bare Ge(100), with buckled dimers (p(2×2)), Hf atom (bonded to 4 N, and to 2 Ge of the surface) of intact adsorbed Hf(NMe2)4, coverage 0.78 per nm² by r2SCAN ΔSCF on r2SCAN+rVV10 geometries (remark: not checked against measurements; less sure for a transition metal in a compound) -> initial-state Hf 4f7/2 binding-energy shift with respect to Hf bonded to 4 N in the gas-phase Hf(NMe2)4 molecule 2.78 eV
adsorbate-free hexagonal La2O3(0001), Hf atom (bonded to 4 Cl, and to O of the surface) of intact adsorbed HfCl4, surface coverage 0.83 nm⁻² by r2SCAN ΔSCF on r2SCAN+rVV10 geometries (remark: not checked against measurements; less sure for a transition metal in a compound) -> initial-state part of BE(Hf 4f7/2) − BE(4f7/2 of Hf bonded to 4 Cl in HfCl4 gas) -1.57 eV
Si(111) with a full monolayer of OH in on-top sites, Hf atom (bonded to 4 Cl, and to 2 O of the surface) of intact adsorbed HfCl4, surface coverage 0.87 nm⁻² by r2SCAN ΔSCF on r2SCAN+rVV10 geometries (remark: not checked against measurements; an idealized termination; less sure for a transition metal in a compound) -> initial-state part of BE(Hf 4f7/2) − BE(4f7/2 of Hf bonded to 4 Cl in HfCl4 gas) -0.87 eV